formula, system, functional, remark, net s spin on the atom (in its PAW sphere) [electrons], net p spin on the atom (in its PAW sphere) [electrons], net d spin on the atom (in its PAW sphere) [electrons]
low-density amorphous InGaZnO₄ (4.75 g/cm³), "In atom (neighbours O at 2.05, 2.13 and 2.16 Å; nearest metal Zn at 3.02 Å; 2.11 Å from the defect) with the most spin in its sphere at an O vacancy (charge +1; the missing O was bonded to 2 In and 1 Zn; nearest metals In at 2.1 Å, Zn at 2.4 Å, Zn at 2.8 Å, Zn at 3.7 Å and Ga at 4.0 Å)", HSE06 on r2SCAN geometries, a learned potential made the glass; this form is never the stable one in HSE06, 0.251, 0.095, -0.001